Relaxed structures from a DFT study of these cases:
- an O vacancy with added NH near the interface of amorphous HfO2 on amorphous InGaZn4O7
- an O vacancy near the interface of amorphous HfO2 on amorphous InGaZn4O7

They can include metastable forms and reference structures, such as a clean host or a free molecule. Learned potentials proposed many of the starting structures, and made any amorphous part.

A periodic cell (Ga11HHf40In11NO156Zn44, charge +6), relaxed in HSE06:
264
Lattice="11 0 0 0 11 0 0 0 26.5684" pbc="T T T"
O 4.393 8.679 0.211
O 10.908 7.219 0.585
O 2.949 6.56 0.69
O 9.745 9.609 0.849
In 1.557 2.592 0.88
O 6.753 9.065 1.001
Zn 7.314 7.198 1.128
Zn 0.247 10.843 1.07
O 6.184 5.595 1.288
O 5.205 0.109 1.53
Zn 5.923 1.922 1.525
O 1.378 4.533 1.529
Zn 2.874 8.428 1.518
In 8.011 10.589 1.565
O 1.877 10.011 1.679
O 10.949 1.651 1.981
Zn 4.425 6.028 1.964
Zn 3.368 0.133 2.185
O 7.872 1.525 2.178
Zn 10.137 8.006 2.193
O 2.696 1.932 2.49
Zn 5.566 9.265 2.615
Ga 9.367 2.414 2.693
O 8.958 4.174 2.655
Zn 7.001 4.487 2.675
O 5.507 3.303 2.778
O 8.424 7.271 2.801
O 4.341 7.822 2.865
Zn 1.521 5.17 3.312
O 0.133 6.478 3.646
O 7.124 10.042 3.647
Zn 1.03 1.851 3.725
O 3.506 5.452 3.665
In 3.759 3.245 3.796
O 10.318 9.16 3.894
O 4.099 10.481 3.964
In 9.121 5.708 4.124
O 9.995 1.845 4.424
Zn 8.216 8.634 4.406
Zn 5.82 0.226 4.524
O 1.764 3.514 4.501
Ga 3.817 7.108 4.527
O 7.177 4.896 4.647
Zn 10.168 10.928 4.647
Ga 0.454 7.927 4.704
O 2.271 8.255 4.659
O 1.347 0.282 5.077
O 5.016 2.003 5.07
Ga 2.793 10.005 5.092
Zn 6.353 3.347 5.279
O 8.357 7.184 5.691
O 5.122 7.367 5.78
O 10.079 4.877 5.866
Zn 9.623 2.981 6.016
Zn 1.056 4.538 6.044
Zn 6.591 6.115 6.111
O 9.012 10.401 6.122
O 2.385 5.848 6.533
O 0.123 7.831 6.506
O 6.06 10.876 6.56
Ga 1.239 1.226 6.683
O 7.851 2.333 6.689
Zn 5.424 8.973 6.831
O 3.388 9.531 6.785
Zn 4.719 1.454 6.872
O 5.41 4.287 6.875
Ga 7.796 0.454 6.953
O 0.411 2.804 7.005
In 9.494 6.436 7.306
Zn 1.935 7.503 7.322
Zn 10.226 9.413 7.255
O 2.909 1.147 7.454
Zn 3.794 5.07 7.572
O 0.407 10.925 7.759
O 7.542 5.562 7.996
In 6.859 3.522 8.198
Ga 2.689 10.33 8.34
O 6.457 8.405 8.493
O 5.287 2.027 8.699
O 10.613 5.398 8.742
O 7.898 0.165 8.79
Zn 0.549 3.698 8.831
O 9.678 8.224 8.774
O 1.985 8.623 8.873
O 2.545 3.997 9.07
O 4.331 6.342 9.083
Zn 5.889 0.187 9.231
Zn 3.182 2.165 9.272
Ga 0.202 0.638 9.483
Zn 4.573 8.26 9.529
O 4.256 10.145 9.462
In 6.514 6.408 9.616
In 8.068 9.219 9.635
O 2.008 0.462 9.766
O 10.609 2.28 9.866
O 7.52 3.161 10.149
In 0.419 8.74 10.208
Ga 10.133 5.87 10.419
O 10.185 10.448 10.442
Zn 8.269 1.395 10.509
In 3.291 5.298 10.611
Zn 5.616 2.411 10.809
O 8.299 6.192 10.831
O 6.521 0.585 11.035
O 5.22 4.412 10.981
O 5.792 7.795 10.998
O 3.737 1.794 11.212
O 0.274 7.019 11.26
In 3.385 10.72 11.349
Zn 8.269 4.262 11.563
O 10.281 4.432 11.604
O 8.19 9.194 11.718
Zn 10.68 2.536 11.825
O 1.642 9.632 11.77
H 5.202 4.376 11.972
O 2.11 4.497 12.163
O 3.548 6.771 12.269
Zn 9.52 10.584 12.318
Zn 2.472 2.611 12.384
O 9.046 1.543 12.478
Zn 8.225 7.363 12.483
Zn 6.65 10.188 12.511
Ga 5.022 7.816 12.721
Zn 2.054 8.006 12.675
O 4.704 9.71 12.691
O 0.892 1.571 13.041
Zn 0.344 5.438 12.96
O 5.173 1.284 13.319
N 6.374 1.131 13.533
O 8.053 4.109 13.456
O 6.554 7.061 13.519
O 4.939 4.114 13.574
Zn 3.246 5.242 13.604
O 9.479 6.555 13.79
Zn 1.055 10.612 13.758
Zn 6.471 5.129 13.975
O 1.213 6.889 14.01
O 10.176 9.866 13.999
Ga 8.779 2.524 14.191
O 2.376 9.302 14.321
O 6.801 1.9 14.422
O 2.749 2.727 14.379
O 10.619 3.86 14.468
Zn 10.612 7.991 14.451
O 7.17 9.698 14.474
O 4.551 8.007 14.837
Zn 4.163 10.008 14.759
Hf 4.578 2.655 14.953
Hf 0.879 2.359 15.085
Hf 9.204 5.191 15.287
O 9.681 1.372 15.394
O 2.96 5.631 15.424
Hf 6.601 7.862 15.54
O 1.216 0.476 15.612
Hf 2.506 7.65 15.628
Hf 8.802 10.296 15.559
O 7.238 5.766 15.694
O 4.636 0.729 15.812
O 8.37 3.455 15.973
O 8.623 8.241 16.033
O 0.625 8.194 16.256
O 4.897 3.884 16.416
O 7.577 0.521 16.833
O 1.699 3.325 16.76
O 5.84 9.316 16.879
O 9.742 5.918 17.05
O 2.961 9.261 17.031
O 5.639 6.852 17.137
Hf 3.17 4.827 17.219
O 10.033 9.986 17.152
Hf 1.28 10.461 17.313
Hf 5.672 0.249 17.432
Hf 8.87 2.119 17.458
Hf 6.5 4.976 17.535
Hf 10.162 7.854 17.567
O 2.971 6.79 17.667
Hf 4.508 8.203 18.088
O 10.644 1.028 18.168
O 10.226 3.536 18.204
O 2.225 0.929 18.251
O 7.319 3.215 18.32
Hf 1.003 2.477 18.587
O 4.758 4.783 18.641
O 8.713 8.609 18.82
O 7.671 5.991 18.861
O 4.762 10.129 18.912
O 0.488 9.29 18.97
O 5.33 1.68 19.11
O 0.08 6.589 19.137
O 2.228 4.253 19.187
O 8.365 0.968 19.346
Hf 9.486 5.146 19.256
Hf 9.621 10.404 19.377
O 5.522 7.641 19.829
Hf 4.158 3.707 20.199
Hf 7.119 2.251 20.285
Hf 7.604 7.78 20.29
Hf 4.382 0.299 20.443
O 8.679 3.607 20.413
Hf 1.516 5.83 20.385
O 0.513 2.326 20.565
O 2.633 7.64 20.626
O 2.425 10.785 20.688
Hf 1.318 9.184 20.818
O 3.362 2.06 21.031
O 10.774 4.86 20.953
O 8.535 9.552 21.047
O 5.9 3.694 21.121
O 8.832 6.491 21.075
O 10.817 10.647 21.113
O 3.451 5.189 21.345
O 6.173 0.69 21.367
Hf 4.644 7.547 21.682
Hf 9.991 3.035 21.807
O 4.58 9.659 21.794
Hf 1.605 1.241 21.884
O 0 8.062 22.062
O 6.64 8.267 22.176
O 7.911 2.59 22.547
O 1.31 5.987 22.475
O 5.809 6.053 22.581
Hf 9.994 6.183 22.713
Hf 9.751 9.822 22.742
Hf 6.261 10.26 22.819
O 1.655 3.275 22.931
O 1.75 9.667 22.929
O 10.804 1.441 22.969
Hf 6.531 4.211 23.026
Hf 2.858 4.74 23.288
O 10.249 4.185 23.388
O 3.548 7.336 23.39
O 8.167 10.861 23.447
O 8.149 5.532 23.61
Hf 1.51 7.735 23.601
O 8.917 8.102 23.614
O 2.485 1.06 23.726
O 4.587 3.623 23.661
Hf 7.017 7.234 24.068
O 5.68 0.745 24.201
O 5.907 8.991 24.535
Hf 7.771 1.498 24.647
Hf 0.46 2.587 24.627
O 10.924 6.806 24.608
O 10.783 9.695 24.599
Hf 4.069 1.994 24.927
O 7.137 3.525 24.945
O 2.38 5.824 24.927
Hf 1.867 10.524 24.897
Zn 9.069 4.196 25.07
O 9.508 2.154 25.174
O 5.569 6.165 25.21
O 2.182 8.551 25.335
O 2.371 3.052 25.55
Hf 3.908 7.26 25.521
Hf 9.839 8.224 25.691
O 3.646 0.124 25.782
O 10.931 4.177 25.884
O 8.107 7.276 25.886
O 0.862 0.944 26
O 7.316 0.355 26.223
Hf 5.517 10.247 26.193
Zn 5.896 4.469 26.251
O 5.07 2.701 26.471
Hf 1.064 5.727 26.525

A periodic cell (Ga11HHf40In11NO156Zn44, charge +5, net moment 1 μB), relaxed in HSE06:
264
Lattice="11 0 0 0 11 0 0 0 26.5684" pbc="T T T"
O 4.38 8.672 0.128
O 10.891 7.207 0.58
O 2.904 6.566 0.653
In 1.525 2.604 0.772
O 9.7 9.601 0.847
O 6.745 9.052 0.94
Zn 0.19 10.857 1.015
Zn 7.286 7.191 1.124
O 6.133 5.609 1.283
Zn 2.825 8.453 1.41
O 5.187 0.085 1.503
Zn 5.91 1.902 1.467
O 1.387 4.528 1.465
O 1.826 10.025 1.619
In 7.973 10.586 1.569
O 10.904 1.672 1.916
Zn 4.376 6.058 1.915
Zn 3.336 0.138 2.092
O 7.824 1.517 2.234
Zn 10.108 8.015 2.171
O 2.654 1.94 2.393
Zn 5.526 9.272 2.538
O 8.933 4.184 2.636
Zn 6.986 4.499 2.626
Ga 9.335 2.42 2.662
O 5.498 3.299 2.736
O 8.396 7.282 2.79
O 4.275 7.857 2.789
Zn 1.469 5.192 3.237
Zn 0.994 1.867 3.638
O 3.455 5.476 3.61
O 0.094 6.48 3.638
O 7.077 10.031 3.604
In 3.695 3.27 3.675
O 10.284 9.167 3.868
O 4.055 10.509 3.901
In 9.077 5.725 4.109
Zn 5.782 0.302 4.388
O 9.984 1.856 4.386
O 1.712 3.536 4.419
Ga 3.763 7.144 4.445
Zn 8.189 8.656 4.394
O 7.129 4.946 4.605
O 2.219 8.276 4.618
Zn 10.162 10.938 4.62
Ga 0.407 7.937 4.692
O 1.312 0.312 5.009
O 4.925 2.054 4.979
Ga 2.745 10.032 5.017
Zn 6.23 3.416 5.133
O 8.306 7.198 5.677
O 5.075 7.409 5.677
O 10.026 4.899 5.855
Zn 9.605 2.992 5.967
Zn 1.01 4.568 5.957
Zn 6.534 6.169 6.094
O 9.001 10.388 6.079
O 6.045 10.989 6.409
O 2.318 5.863 6.519
O 0.063 7.85 6.492
Ga 1.231 1.261 6.612
O 7.868 2.327 6.648
Zn 5.391 9.095 6.585
O 3.366 9.585 6.706
Zn 4.69 1.49 6.779
O 5.377 4.339 6.785
Ga 7.783 0.449 6.893
O 0.408 2.839 6.938
In 9.426 6.463 7.302
Zn 1.854 7.503 7.32
Zn 10.186 9.437 7.28
O 2.895 1.184 7.386
Zn 3.766 5.103 7.509
O 0.408 10.959 7.698
O 7.472 5.599 8.014
In 6.843 3.526 8.063
O 6.403 8.641 8.191
Ga 2.693 10.365 8.271
O 5.268 2.075 8.61
O 7.901 0.141 8.733
Zn 0.559 3.757 8.737
O 10.592 5.442 8.724
O 9.61 8.226 8.775
O 1.913 8.696 8.808
O 2.541 4.015 9.047
O 4.301 6.365 9.014
Zn 5.882 0.24 9.127
Zn 3.239 2.208 9.223
Zn 4.739 8.264 9.191
Ga 0.238 0.676 9.411
O 4.264 10.155 9.385
In 7.889 9.086 9.565
O 2.05 0.553 9.707
O 10.604 2.321 9.745
In 6.428 6.004 9.798
O 7.581 3.274 10.029
In 0.424 8.781 10.223
Zn 8.343 1.473 10.255
Ga 10.121 5.926 10.399
O 10.251 10.498 10.392
In 3.329 5.313 10.562
O 6.009 7.837 10.688
Zn 5.673 2.568 10.817
O 6.54 0.801 10.894
O 5.299 4.53 10.915
O 8.305 6.2 10.9
O 3.815 1.847 11.247
In 3.402 10.781 11.247
O 0.21 7.082 11.277
Zn 8.35 4.255 11.523
O 10.338 4.487 11.592
Zn 10.799 2.609 11.674
O 8.114 9.298 11.671
O 1.674 9.732 11.755
O 9.132 1.643 12.218
O 2.177 4.578 12.154
O 3.63 6.898 12.159
Zn 6.534 10.439 12.208
Zn 9.496 10.642 12.201
Ga 5.157 7.908 12.329
Zn 2.552 2.691 12.388
H 5.082 4.259 12.487
Zn 8.264 7.49 12.499
O 4.765 9.717 12.468
Zn 2.257 8.22 12.735
O 0.919 1.733 12.999
Zn 0.371 5.55 12.953
O 5.905 1.703 13.446
O 6.472 7.225 13.43
O 8.091 4.158 13.456
O 4.941 4.287 13.479
Zn 3.23 5.442 13.559
Zn 1.099 10.774 13.689
O 9.489 6.721 13.823
O 7.348 0.117 13.919
Ga 8.692 2.47 13.865
Zn 6.529 5.269 13.903
O 1.32 7.024 13.938
O 10.248 10.003 13.882
N 7.049 1.397 14.011
O 2.869 2.643 14.375
Zn 10.698 8.129 14.412
O 2.389 9.475 14.371
O 10.802 4.202 14.538
Hf 4.69 2.532 14.926
Hf 0.892 2.53 15.036
O 4.46 8.14 15.008
O 9.708 1.775 15.248
Hf 9.246 5.317 15.287
O 8.079 8.838 15.338
Zn 3.984 10.134 15.293
O 2.968 5.65 15.398
Hf 8.972 10.543 15.495
O 1.07 0.618 15.603
O 7.216 5.945 15.591
Hf 2.507 7.649 15.642
Hf 6.378 7.833 15.572
O 4.753 0.819 15.986
O 8.133 3.826 16.189
O 4.963 3.933 16.237
O 0.64 8.228 16.239
O 7.627 0.717 16.521
O 1.702 3.354 16.744
O 9.725 6.255 16.939
O 2.985 9.339 17.004
O 5.869 9.35 16.955
O 10.08 9.971 17.005
Hf 3.2 4.812 17.201
O 5.619 6.806 17.192
Hf 1.25 10.434 17.216
Hf 8.71 2.288 17.348
Hf 6.562 4.914 17.445
O 2.967 6.812 17.633
Hf 5.902 0.284 17.695
Hf 10.372 7.938 17.802
O 10.154 3.7 18.139
Hf 4.517 8.217 18.127
O 1.935 0.933 18.246
O 10.216 1.165 18.289
O 7.22 3.091 18.406
Hf 0.836 2.527 18.579
O 4.764 4.643 18.557
O 7.665 5.971 18.802
O 8.808 8.684 18.92
O 0.632 9.271 18.869
O 7.505 0.462 18.982
O 4.745 10.128 18.966
O 2.211 4.185 19.139
O 5.125 1.705 19.207
O 0.132 6.596 19.213
Hf 9.438 5.185 19.365
Hf 9.316 10.697 19.58
O 5.521 7.631 19.825
Hf 4.187 3.496 20.125
Hf 7.591 7.804 20.3
Hf 7.154 2.122 20.385
O 0.517 2.26 20.549
O 8.554 3.756 20.505
Hf 1.573 5.694 20.462
Hf 4.346 0.22 20.567
O 2.63 7.527 20.67
O 2.404 10.64 20.692
O 8.948 1.251 20.821
Hf 1.241 9.064 20.766
O 10.767 4.795 20.974
O 8.857 6.529 21.045
O 3.306 1.957 21.103
O 5.868 3.587 21.134
O 10.782 10.474 21.082
O 8.267 9.63 21.221
O 3.373 4.953 21.368
O 6.112 0.684 21.471
Hf 9.882 2.851 21.723
Hf 4.633 7.499 21.711
O 4.66 9.585 21.833
Hf 1.564 1.107 21.883
O 10.969 7.959 22.085
O 6.642 8.105 22.175
O 1.309 5.876 22.52
O 5.701 5.987 22.601
O 7.79 2.615 22.69
Hf 10.006 6.046 22.684
Hf 6.493 10.136 22.722
O 1.537 3.124 22.885
O 1.608 9.637 22.924
Hf 9.821 9.905 22.853
O 10.787 1.224 23.016
Hf 6.473 4.178 23.034
Hf 2.783 4.529 23.322
O 10.171 4.036 23.374
O 3.536 7.434 23.402
O 8.144 5.536 23.531
Hf 1.486 7.672 23.583
O 8.231 10.912 23.557
O 2.57 0.932 23.664
O 4.567 3.534 23.662
O 8.868 8.214 23.707
Hf 7.029 7.187 24.107
O 5.689 0.676 24.246
O 6.029 8.994 24.499
Hf 0.357 2.549 24.581
O 10.878 6.756 24.59
Hf 7.698 1.536 24.671
O 10.762 9.719 24.693
Hf 4.071 1.896 24.886
O 2.37 5.796 24.879
Hf 1.847 10.487 24.888
O 7.111 3.593 25.014
Zn 9.032 4.186 25.078
O 9.456 2.132 25.23
O 5.546 6.159 25.218
O 2.106 8.507 25.332
O 2.337 3.055 25.386
Hf 3.879 7.23 25.482
Hf 9.798 8.2 25.688
O 3.61 0.085 25.813
O 10.911 4.16 25.87
O 8.117 7.15 25.909
O 0.864 0.953 25.972
Hf 5.53 10.241 26.112
O 7.265 0.416 26.292
Zn 5.835 4.455 26.268
O 4.997 2.686 26.459
Hf 1.035 5.732 26.468

A periodic cell (Ga11HHf40In11NO156Zn44, charge +4), relaxed in HSE06:
264
Lattice="11 0 0 0 11 0 0 0 26.5684" pbc="T T T"
O 4.381 8.667 0.13
O 10.895 7.199 0.579
O 2.913 6.556 0.658
In 1.512 2.595 0.789
O 9.697 9.593 0.837
O 6.753 9.046 0.913
Zn 0.184 10.851 1.006
Zn 7.297 7.184 1.124
O 6.136 5.617 1.288
Zn 5.901 1.888 1.439
Zn 2.825 8.449 1.404
O 5.177 0.073 1.498
O 1.377 4.528 1.478
O 1.822 10.018 1.61
In 7.974 10.58 1.566
O 10.884 1.666 1.923
Zn 4.378 6.049 1.935
Zn 3.325 0.138 2.094
O 7.806 1.511 2.25
Zn 10.108 8.007 2.174
O 2.638 1.937 2.412
Zn 5.531 9.253 2.509
O 5.426 3.318 2.633
Zn 6.944 4.468 2.643
Ga 9.316 2.42 2.674
O 8.902 4.18 2.654
O 8.391 7.296 2.802
O 4.27 7.859 2.802
Zn 1.462 5.197 3.249
Zn 0.984 1.881 3.644
O 3.448 5.495 3.64
O 7.071 10.019 3.565
In 3.697 3.283 3.687
O 0.079 6.476 3.65
O 10.3 9.166 3.854
O 4.037 10.519 3.895
In 9.034 5.738 4.118
Zn 5.782 0.321 4.316
O 9.97 1.863 4.396
O 1.703 3.543 4.429
Zn 8.194 8.696 4.442
Ga 3.756 7.169 4.466
O 7.082 4.929 4.603
Zn 10.182 10.939 4.611
Ga 0.398 7.933 4.703
O 2.209 8.287 4.655
O 4.933 2.077 4.949
O 1.292 0.329 5.011
Ga 2.73 10.055 5.022
Zn 6.3 3.364 5.245
O 8.231 7.199 5.701
O 5.054 7.434 5.724
O 9.983 4.915 5.859
Zn 9.569 3.011 5.969
Zn 0.965 4.558 5.962
O 8.955 10.35 5.998
Zn 6.481 6.131 6.097
O 6.068 0.014 6.305
O 10.989 7.839 6.488
Ga 1.197 1.278 6.621
O 7.8 2.373 6.597
O 2.271 5.838 6.551
Zn 5.368 9.151 6.566
Zn 4.645 1.427 6.725
O 3.388 9.692 6.705
Ga 7.788 0.467 6.849
O 5.358 4.348 6.818
O 0.359 2.85 6.949
In 9.364 6.464 7.329
Zn 10.115 9.444 7.288
O 2.854 1.228 7.394
Zn 1.71 7.405 7.395
Zn 3.737 5.1 7.538
O 0.348 10.968 7.671
In 6.768 3.482 8.131
O 7.44 5.585 8.052
O 6.324 9.121 8.3
Ga 2.624 10.357 8.28
O 5.282 1.955 8.54
O 8.157 0.217 8.639
O 10.594 5.455 8.724
Zn 0.551 3.751 8.761
O 9.535 8.227 8.775
O 1.797 8.698 8.761
Zn 5.842 0.074 9.023
O 4.311 6.383 9.015
O 2.54 4.012 9.054
Zn 3.275 2.198 9.213
Zn 4.755 8.266 9.204
Ga 0.168 0.665 9.392
O 4.124 10.096 9.426
In 7.942 9.243 9.646
O 1.976 0.545 9.703
O 10.561 2.317 9.755
In 6.458 5.944 9.876
O 7.549 3.255 10.085
Zn 8.37 1.474 10.183
In 0.423 8.787 10.278
Ga 10.134 5.915 10.415
O 10.22 10.474 10.416
In 3.348 5.308 10.567
O 6.069 7.826 10.644
O 6.598 0.623 10.74
O 5.289 4.476 10.887
Zn 5.751 2.438 10.984
O 8.33 6.166 10.95
O 3.821 1.834 11.185
O 0.241 7.061 11.276
In 3.366 10.787 11.253
Zn 8.409 4.222 11.553
O 10.395 4.471 11.592
Zn 10.8 2.579 11.696
O 8.1 9.312 11.75
O 1.661 9.726 11.793
O 3.668 6.926 12.14
O 9.09 1.649 12.206
O 2.228 4.58 12.181
Zn 9.459 10.671 12.234
Ga 5.203 7.945 12.278
Zn 6.531 10.567 12.323
Zn 2.638 2.691 12.413
H 5.12 4.269 12.494
Zn 8.279 7.506 12.535
O 4.767 9.731 12.452
Zn 2.325 8.245 12.781
O 0.962 1.735 12.98
Zn 0.447 5.539 12.959
O 5.857 1.845 13.126
O 6.464 7.236 13.42
O 8.17 4.195 13.486
O 4.987 4.337 13.48
Zn 3.32 5.463 13.556
Zn 1.089 10.789 13.701
O 9.52 6.739 13.832
Ga 8.552 2.414 13.853
Zn 6.58 5.282 13.902
O 1.339 7.049 13.948
O 10.243 10.027 13.892
O 7.207 0.224 14.045
N 6.832 1.598 14.116
O 2.982 2.556 14.369
Zn 10.715 8.158 14.41
O 2.374 9.498 14.412
O 10.916 4.244 14.571
Hf 4.881 2.434 14.889
Hf 1.003 2.549 15.001
O 4.436 8.14 15.041
O 9.649 1.791 15.227
Hf 9.299 5.305 15.26
O 8.039 8.846 15.277
Zn 3.967 10.132 15.33
O 2.984 5.642 15.386
Hf 8.886 10.572 15.452
O 1.052 0.655 15.614
O 7.252 5.969 15.585
Hf 6.366 7.825 15.564
Hf 2.502 7.63 15.668
O 4.752 0.774 16.026
O 5.031 3.91 16.191
O 8.162 3.871 16.212
O 0.64 8.239 16.257
O 7.632 0.722 16.596
O 1.765 3.335 16.748
O 9.735 6.249 16.938
O 10.037 9.966 16.948
O 2.957 9.313 17.046
O 5.883 9.314 16.987
Hf 3.262 4.769 17.156
O 5.608 6.77 17.182
Hf 1.209 10.428 17.195
Hf 8.76 2.298 17.3
Hf 6.593 4.899 17.413
O 2.973 6.766 17.638
Hf 5.914 0.253 17.719
Hf 10.335 7.949 17.782
O 10.196 3.698 18.137
Hf 4.513 8.191 18.129
O 1.931 0.903 18.245
O 10.231 1.155 18.283
O 7.262 3.054 18.396
O 4.801 4.595 18.537
Hf 0.869 2.517 18.568
O 7.677 5.967 18.798
O 8.777 8.685 18.906
O 0.533 9.33 18.887
O 7.485 0.378 19.049
O 4.734 10.1 18.984
O 2.238 4.171 19.138
O 5.139 1.688 19.213
O 0.137 6.624 19.205
Hf 9.451 5.181 19.346
Hf 9.337 10.685 19.57
O 5.524 7.603 19.825
Hf 4.205 3.49 20.112
Hf 7.594 7.791 20.291
Hf 7.171 2.103 20.363
Hf 1.589 5.706 20.415
O 0.535 2.273 20.545
O 8.562 3.76 20.501
Hf 4.353 0.208 20.571
O 2.636 7.547 20.639
O 2.406 10.64 20.692
O 8.968 1.252 20.807
Hf 1.234 9.071 20.756
O 10.787 4.801 20.953
O 8.872 6.527 21.035
O 3.316 1.956 21.098
O 5.885 3.572 21.129
O 10.8 10.496 21.111
O 8.303 9.606 21.238
O 3.412 4.995 21.333
O 6.115 0.679 21.483
Hf 9.89 2.852 21.71
Hf 4.638 7.489 21.703
O 4.66 9.573 21.843
Hf 1.57 1.114 21.871
O 10.964 7.974 22.087
O 6.644 8.1 22.169
O 1.325 5.897 22.485
O 5.713 5.979 22.607
O 7.811 2.608 22.694
Hf 10.024 6.04 22.661
Hf 6.494 10.133 22.728
Hf 9.809 9.89 22.843
O 1.595 3.152 22.902
O 1.645 9.62 22.923
O 10.804 1.26 23.01
Hf 6.49 4.167 23.022
Hf 2.825 4.58 23.28
O 10.201 4.04 23.361
O 3.535 7.389 23.395
O 8.16 5.53 23.515
Hf 1.487 7.675 23.578
O 8.233 10.908 23.566
O 2.551 0.936 23.666
O 4.577 3.534 23.652
O 8.859 8.21 23.715
Hf 7.032 7.173 24.1
O 5.693 0.659 24.244
O 6.023 8.977 24.498
Hf 0.385 2.555 24.577
O 10.883 6.748 24.58
Hf 7.708 1.541 24.672
O 10.775 9.696 24.679
Hf 4.064 1.898 24.872
O 2.375 5.777 24.882
Hf 1.848 10.48 24.885
O 7.126 3.6 25.008
Zn 9.047 4.188 25.059
O 9.469 2.134 25.217
O 5.55 6.153 25.22
O 2.119 8.497 25.33
O 2.341 3.02 25.438
Hf 3.882 7.221 25.484
Hf 9.799 8.186 25.682
O 3.613 0.078 25.799
O 10.916 4.158 25.869
O 8.126 7.125 25.906
O 0.853 0.934 25.97
Hf 5.532 10.239 26.1
O 7.262 0.427 26.299
Zn 5.848 4.453 26.274
O 5.025 2.673 26.418
Hf 1.042 5.723 26.47
